Task: estimate the r2SCAN result for a Ga–H defect pair (Ga_{Al}–Hᵢ) in theta-alumina (charge -1, C1 symmetry, local vibrational mode: the 2nd highest of 3).
Answer: share of the mode's kinetic energy (on the defect's H) 0.97